Simulation summary

- hexagonal ScMnGe in P-62m, no. 189: r2SCAN formation energy -0.69 eV/atom
- cubic Nb6InBi(211) surface in Pm-3, no. 200: r2SCAN adsorption energy of the undissociated H2O molecule with the r²SCAN meta-GGA -0.96 eV
- rhombohedral ScIn3Te6 in R3, no. 146: r2SCAN+rVV10 magnetic moment 0.00 μ_B/atom
- Y2PtS in Cmcm: r2SCAN (remark: another defect is cheaper) energy cost of the most favourable interchange of two atoms of different species 5.17 eV
- monoclinic CaSbO3 in P21/c, no. 14: r2SCAN bulk modulus B_0 141 GPa
- tetragonal Ba4Hf3O10 in I4/mmm, no. 139, neutral Hf vacancy defect (Vac_{Hf}): r2SCAN vacancy-induced Δμ_tot 0.00 Bohr magnetons
- orthorhombic ScNi4Si in Cmmm, no. 65: r2SCAN formation energy -0.58 eV/atom
- tetragonal CaBeO2 in I-42d, no. 122: an optimally tuned hybrid (PBE-based) theoretical lowest direct band gap minus fundamental band gap from the optimally tuned hybrid 0.00 eV, tuned short-range exact-exchange admixture 31.1 %, quadratic spread of the Wannier function used to tune the functional 1.08 Å²